With rev-vdW-DF2, we obtain for the surface reaction Al(CH3)2Cl_ad → Al(CH3)2_ad + Cl_ad on Al-terminated Al3Ti(110) in the presence of 8.6 coadsorbed Br per nm² (1.4 nm² cell) (remark: the layer has a lower arrangement that the search missed; the surface itself rearranges; counts from the reactant's rearranged layer; the top may be too high, as its layer is in a higher form than the reactant's; may include a further rebuilding of the surface) a Al-Cl distance in the transition state (breaking bond) of 2.97 Å, a magnitude of the transition state's imaginary frequency (rigid slab) of 64 cm-1, a net Bader charge on the adsorbate in the transition state of 0.00 e and a zero-point correction to the forward barrier of 0.01 eV.